SnSiO4 (C2221), (110) surface, 15.8 Å film / PBE / E_vac − E_VBM: 8.24 eV
B1 ClRb(001), thickness t = 16.7 Å / MS2 / E_vac − E_VBM: 6.20 eV
As2CdRbY(010) (Cmc2_1), thickness t = 15.0 Å / PBEsol / E_vac − E_VBM: 3.49 eV
α-Li3N(10-10), thickness t = 15.6 Å / HSE06@PBE / E_vac − E_VBM: 3.61 eV
CdSe5Zn4(100) (I-4m2), thickness t = 6.2 Å / PBE / E_vac − E_VBM: 5.58 eV
HfSSe (R3m), sheet, 1 layer / PBEsol / E_vac − E_VBM: 6.65 eV
monoclinic HfO2(010) (P2_1/c), thickness t = 10.4 Å / HSE06@PBE / E_vac − E_VBM: 4.89 eV
delafossite CuInO2(11-20), thickness t = 6.6 Å / PBEsol / E_vac − E_VBM: 4.77 eV
Sb2Te3, sheet / LDA / E_vac − E_VBM: 5.00 eV
CsKS(110) (F-43m), thickness t = 13.7 Å / PBEsol / E_vac − E_VBM: 3.26 eV
GeO4Si(100) (Pmn2_1), thickness t = 6.9 Å / PBEsol / E_vac − E_VBM: 6.83 eV
ScZnInO4 (R3m), (11-20) surface, 6.8 Å film / PBEsol / E_vac − E_VBM: 5.48 eV
IIn(010) (Cmcm), thickness t = 12.5 Å / LDA / E_vac − E_VBM: 4.81 eV
AlAs2Ga2Sb(11-20) (P3m1), thickness t = 8.2 Å / r2SCAN / E_vac − E_VBM: 5.14 eV
ilmenite CdSnO3 (R-3), (11-20) surface, 5.5 Å film / AM05 / E_vac − E_VBM: 6.58 eV
vacancy-ordered double perovskite Rb2PdCl6 (Fm-3m), (111) surface, 22.7 Å film / HSE06 / E_vac − E_VBM: 7.59 eV